Computed values

wurtzite GaN (P63mc, no. 186), complex formed by Ga-site Mn and Ga-site Si, energetically preferred configuration in each charge state | HSE06 (remark: the pair may not be bound; its two charges lie on unlike sites or axes; not checked against measurements) | double donor level (2+/+) above Ev: 0.45 eV | linear pressure coefficient of ε(+2/+1) − E_VBM: 5 meV/GPa | pressure dependence of the (+2/+1) level depth below EC, d(EC − ET)/dP: 33 meV/GPa